RPBE//rev-vdW-DF2 gives the reaction CH3OH* → CH3* + OH* on Ru(0001) precovered with 5.9 Cl per nm² (1.02 nm² cell) an activation barrier relative to the adsorbed reactant of 2.21 eV, a reverse barrier height, E_b,rev, from products at infinite separation on the surface of 2.07 eV, a transition-state energy referenced to the vapor-phase reactant of 2.05 eV and a transition-state energy relative to that on the clean surface, both referenced to the gas phase of 0.35 eV.
r2SCAN meta-GGA gives an O atom (bonded to 3 Ga; 3.46 Å from the defect) at interstitial H (charge -1; as a hydroxyl; nearest metals Ga at 2.4 Å, Zn at 2.5 Å, Zn at 2.7 Å, Ga at 3.2 Å and Ga at 3.2 Å) in amorphous Ga-Zn mixed oxide with a molar Ga-to-Zn ratio of 2:1 (remark: such values missed their lab check; a learned potential made the glass; metals trap two of the electrons) a C_Q(¹⁷O) of 5.21 MHz and an EFG asymmetry parameter η of 0.42.
PBEsol on HSE06 geometries gives the cadmium-magnesium pair (Cd(Ga)–Mg(Ga)) in wurtzite GaN (space group P63mc) (charge 0, spin 1, about Cs symmetry, nucleus: Ga with 4 N at 1.93 to 1.96 Å, 5.2 Å from the atom with the most spin) (remark: the isotropic part lacks core polarization) a gallium-69 contact hyperfine constant of -21.3 MHz and an axial hyperfine coupling constant b of ⁶⁹Ga (with A∥ = a + 2b) of 1.17 MHz.
optB86b-vdW predicts that a bilayer of α-In2Se3-type In2S3 (fourfold side up) on α-In2Se3-type In2S3 (fourfold side down) midway between AbBcA BaCcB and AbBcA CbAaC stacking (+4% in-plane biaxial strain, sites labeled bottom to top, uppercase for anions and lowercase for cations) (remark: not checked against measurements) has a total energy relative to the AbBcA BaCcB stacking of 31.14 meV per unit cell and a d_int (distance between the layers' facing atomic planes) of 2.951 angstrom.
r2SCAN on HSE06 geometries predicts that Ta on Zr's site next to Y on Zr's site in monoclinic ZrO2 (space group P21/c) (charge +1, spin 1/2, about C1 symmetry, nucleus: Zr with 7 O at 2.03 to 2.34 Å, 2.17 Å from the atom with the most spin) (remark: the isotropic part lacks core polarization; in a test radical the isotropic part was over 25% off the all-electron value) has a b(⁹¹Zr) (axial hf coupling, A∥ = a + 2b) of 0.53 MHz.
r2SCAN-D4/SMD//B3LYP-D4 predicts that breaking of the Si-Si bond in SiH2(NH2)-SiH3 by HF in water (silicon-rich nitride modelled as a cluster) (3 additional explicit H₂O, etchant at 1 mol L⁻¹, associative reaction path) (remark: this method missed its lab check; in ωB97M-V/SMD it lies below a neighboring minimum, so is no barrier from that side; a structure keeps a stray imaginary mode) has a ΔG(separated reactants → transition state 2) for forming the Si–O bond at 25 °C of 4.1 kJ mol⁻¹.
r2SCAN+rVV10//rev-vdW-DF2 predicts that the dissociation step Al(CH3CH(CH2)CH3)Cl_ads → Al(CH3CH(CH2)CH3)_ads + Cl_ads at the Al/Ru-terminated (110) face of RuAl (remark: the same calculation in rev-vdW-DF2 missed its lab check; the slab's lower magnetic state isn't used) has an activation barrier relative to the adsorbed reactant of 0.25 eV.
LAK on r2SCAN geometries predicts that an O atom (bonded to 1 In, 2 Ga and 1 Zn; 3.80 Å from the defect) at interstitial H (charge -1; as a hydroxyl; nearest metals Ga at 2.5 Å, In at 2.7 Å, Ga at 2.9 Å, In at 2.9 Å and Ga at 3.1 Å) in amorphous indium gallium zinc oxide with an atomic ratio of In:Ga:Zn = 2:3:1 (remark: such values missed their lab check; a learned potential made the glass; metals trap two of the electrons, and in HSE06 such forms are almost never as stable as charge +1) has a C_Q(¹⁷O) of 3.04 MHz.
r2SCAN-D4//ωB97X-D3(BJ) gives the gas-phase dissociation SeCl(NEt2) → Se(NEt2) + Cl (remark: not checked against measurements) a 0 K bond dissociation energy of 2.56 eV.
PBEsol ΔSCF on r2SCAN+rVV10 geometries predicts that a Mo atom (bonded to 5 Cl, and to O of the surface) of intact adsorbed MoCl5 on Ir(111)-(2×2) with 0.25 ML of O in fcc sites (surface concentration Γ = 0.98 nm⁻²) (remark: its lab check passed, but had no case like this; may be in another magnetic state; its calibration, in a metal, may not carry over; at best metastable, as a reacted form is lower; a bond of the surface opens; less sure for a transition metal in a compound) has a Mo 3d5/2 binding energy (referenced to the Fermi level, calibrated to one measured line) of 229.43 eV.
HSE06 on r2SCAN+rVV10 geometries gives scandium-doped ZrO2 in the polar Pca2_1 phase, Sc on 12.5% of cation sites with compensating V_O on 3.12% of O sites (Zr28Sc4O62 SQS (one configuration), (111) film strained biaxially by 0%, collective polarization reversal, o-t-o path) (remark: not checked against measurements; the polar phase is strongly distorted) a ferroelectric switching barrier of 12.1 meV per formula unit.
r2SCAN+rVV10 gives the reaction Si-H* + BCl3 → Si-Cl* + BHCl2 (ligand's swap with surface hydrogen) on Si(100)-2×1 slab with the dangling bond of every dimer atom saturated by one H (1.18 nm² supercell) (remark: not checked against measurements) a ΔE‡ relative to the adsorbed reactants of 0.64 eV, a relative energy of the TS (separated reactants = 0) of 0.37 eV, a back-reaction barrier from the surface-bound products of 0.69 eV and an overall energy barrier including desorption (largest rise from any state to a subsequent one) of 0.64 eV.
r2SCAN with a full core hole predicts that an O atom (neighbours Ga at 1.83 Å (which has 4 O), Ga at 2.07 Å (5 O), In at 2.26 Å (6 O), In at 2.45 Å (6 O)) in amorphous indium gallium zinc oxide with an atomic ratio of In:Ga:Zn = 4:1:1 (defect-free, melt-quenched sample 6, broadened by 1 eV, energy scale aligned to the experimental peak of ZnO) (remark: such values missed their lab check; a learned potential made the glass) has a photon energy at which the O K-edge absorption cross section first reaches 0.25 Mb of 532.23 eV, a center of mass of the O K-edge XAS spectrum between 528 and 548 eV of 538.37 eV, an energy position of peak 1 of 4 in the O K-edge X-ray absorption near-edge structure of 533.9 eV, an energy of the 2nd of 4 maxima in the oxygen K-edge X-ray absorption spectrum of 535.2 eV, a hν at O K-edge XAS peak 3 of 4 of 537.9 eV and a 4th peak energy in O K-XANES (of 4 peaks) of 541.4 eV.
LAK on r2SCAN geometries predicts that an O atom (bonded to 2 In and 2 Zn at 1.99 to 2.20 Å) in amorphous In-Zn mixed oxide with a molar In-to-Zn ratio of 2:1 (melt-quench model no. 5, without defects) (remark: such values missed their lab check; a learned potential made the glass) has a C_Q(¹⁷O) of 3.64 MHz.
r2SCAN+rVV10 gives the ligand transfer F* + SiF2Cl2 → Cl* + SiF3Cl, which hands Cl to a top Zn atom (originally bonded to 4 F and 1 O) on surface-fluorinated wurtzite ZnO(10-10), θ(F) = 11.9 nm⁻² (1.34 nm² surface cell) (remark: the surface is metastable, as it has a lower form) a r(Cl-Zn) at the TS, bond formed of 2.35 angstrom, a r(Si-F) at the TS, bond formed of 1.73 angstrom, a Si-Cl separation at the saddle point (bond broken in the reaction) of 2.38 angstrom, a F-Zn separation at the saddle point (bond broken in the reaction) of 2.40 angstrom and a minimum possible magnitude of the TS imaginary frequency of 94 1/cm.
r2SCAN+rVV10 + transition-state theory with a kT/h prefactor predicts that a Si dangling bond (backed by two C and one O) near the interface of SiO2 on 3C-SiC(001) (0.7 Å into the 3C-SiC from interface 1, total charge 0, reaction: Si• + H2 → Si-H + H) (remark: one path at one site in one model; the same calculation in HSE06 missed its lab check) has a lg(k_f/s⁻¹), ZPE-corrected, at 125 °C of 5.6 and a lg(k_f/s⁻¹), ZPE-corrected, at 400 °C of 8.8.